{"compound": "itsiite (CaBa2Si4B2O14)", "method": "DFT (r2SCAN)", "remark": "signs depend on the cell's orientation", "ionic contribution to the Pockels coefficient r41 [pm/V]": 0.30, "ionic contribution to the Pockels coefficient r63 [pm/V]": 0.04}
{"compound": "orthorhombic BaTeF6", "space_group": "Fdd2", "method": "DFT (r2SCAN)", "remark": "signs depend on the cell's orientation", "ionic contribution to the Pockels coefficient r33 [pm/V]": 2.32, "ionic contribution to the Pockels coefficient r42 [pm/V]": 1.49, "ionic contribution to the Pockels coefficient r23 [pm/V]": 0.35, "ionic contribution to the Pockels coefficient r51 [pm/V]": 0.45, "ionic contribution to the Pockels coefficient r13 [pm/V]": 0.11}
{"compound": "tetragonal GaInAg2S4", "space_group": "I-4", "method": "DFT (r2SCAN)", "longitudinal piezoelectric e constant maximised over direction [C/m2]": 0.35, "maximum longitudinal piezoelectric coefficient d33* [pC/N]": 7.7, "largest piezoelectric shear constant d [pC/N]": 16.0, "absolute value of the hydrostatic piezoelectric charge coefficient [pC/N]": 0.0, "maximum longitudinal piezoelectric voltage coefficient [mV m/N]": 87.6, "max. thickness-mode k² [%]": 1.5}
{"compound": "hexagonal SnCuY3S7", "space_group": "P6_3", "system": "conduction-band electrons", "method": "HSE06 with spin–orbit coupling", "absolute Seebeck coefficient S(T = 900 K) at doping level N = 1e+18 cm⁻³ [μV/K]": -685, "absolute Seebeck coefficient S(T = 900 K) at doping level N = 1e+19 cm⁻³ [μV/K]": -487, "absolute Seebeck coefficient S(T = 900 K) at doping level N = 1e+20 cm⁻³ [μV/K]": -291, "absolute Seebeck coefficient S(T = 900 K) at doping level N = 1e+21 cm⁻³ [μV/K]": -103}